Computed values

BAs (boron arsenide) (F-43m, no. 216), (110) face, relaxed 1×1 slab, B–As-terminated on both sides, thickness 18.6 Å, interlayer spacing 1.69 Å at the cleavage plane
functional: DFT-r2SCAN
remark: on a k-mesh that may miss the band edges
calculated energy gap of the slab with surface states taken into account: 0.52 eV

indium gallium oxide (amorphous, 1 In per 1 Ga), O atom (bonded to 2 In and 1 Ga; 2.82 Å from the defect) at two interstitial H from a split H2 (charge 0; as one H on metal and a hydroxyl; the metals nearest to either H are In at 1.8 Å, Ga at 2.3 Å, In at 2.7 Å, In at 2.7 Å and In at 2.8 Å)
functional: LAK on r2SCAN geometries
remark: such values missed their lab check; a learned potential made the glass
electric quadrupole coupling constant C_Q of the O-17 nucleus: 5.24 MHz

GaAs (gallium arsenide) (F-43m, no. 216), F interstitial at the Ga-core 30° Shockley partial dislocation, Burgers vector 1/6⟨112⟩, line along ⟨110⟩, glide plane (111), core structure: glide set, with its core atoms paired along the line, one defect per 16.0 Å of line
functional: DFT-r2SCAN
shortest interatomic distance to F at the core in charge state +1: 1.92 Å
Löwdin atomic charge of F at the dislocation core (defect charge state +1): -0.47 e
distance of the lowest-energy site from the dislocation core centre, charge state +1: 0.7 Å
excess Voronoi volume of its most stable site in the clean dislocation core, for charge state +1: -0.2 %

unmodified (001) face of monoclinic-phase WO3, etch step CCl4(g) → CCl3 (near the surface, with no covalent bond to it) + Cl (on 1 W), where the CCl3 is held as a cation (CCl4 breaking its C-Cl bond), 1.08 nm^2 surface supercell
functional: transition-state theory on HSE06-D3(BJ)//r2SCAN+rVV10
remark: not checked against measurements; the saddle may be that of another motion
base-10 logarithm of the forward rate per unoccupied site in s⁻¹, from the gas at 1 Torr, 25 °C: -15.9
base-10 logarithm of the forward rate per unoccupied site in s⁻¹, from the gas at 1 Torr, 250 °C: -8.2
base-10 logarithm of the forward rate per unoccupied site in s⁻¹, from the gas at 1 Torr, 600 °C: -4.0
log10 k (k in s⁻¹) at 25 °C, starting from the adsorbed state: -13.9
log10 k (k in s⁻¹) at 250 °C, starting from the adsorbed state: -2.4
log10 k (k in s⁻¹) at 600 °C, starting from the adsorbed state: 3.7

fivefold site of GaF3(01-12), reaction Ga* + 3 F* + 2 Htfac(g) → Ga vacancy + GaF(tfac)2(g) + 2 HF(g) (tfac = trifluoroacetylacetonate) at a top Ga atom (originally bonded to 5 F), 2.01 nm^2 surface supercell
functional: ωB97M-V//r2SCAN+rVV10
remark: r2SCAN+rVV10 missed its lab check on which materials etch
overall energy of reaction per atom etched: 3.40 eV

InGaZnO4 (amorphous, surface OH: 6.9 nm⁻²), band of the scissor of SiH2 bonded to N and O (one mode per cell) at the reacting site before the step O-SiH2(NHtBu)* + H2O → O-SiH2(OH)* + tBuNH2 (earlier: SiH2(NHtBu)2 binds at O-H and loses NHtBu as tBuNH2), supercell cross-section 1.2 nm²
functional: rev-vdW-DF2
remark: not checked against measurements; one small patch, and a learned potential made the glass
integrated IR absorption intensity per cell, polarised along the surface normal: 0.1 km/mol

C at the Σ19 (116)[1-10] symmetric tilt grain boundary in bcc W, one solute atom per 0.62 nm²
functional: DFT-r2SCAN
remark: not checked against measurements; the host has moments that may be an artifact
free-surface segregation energy of an interstitial solute in bulk tungsten (W), solute at its post-cleavage position without relocation (negative if favourable): -3.10 eV

Hf-for-Si substitution near the HfO2/Si(001) interface, 0.4 Å into a-HfO2 from interface 2 (lower Si(001)/a-HfO2 interface), site bonded to 2 O and 2 Si
functional: DFT-HSE06
remark: one site in one model; this method missed its lab check
isotropic Hf-177 hyperfine coupling constant of the atom with the largest spin density, charge state -1: 326.2 MHz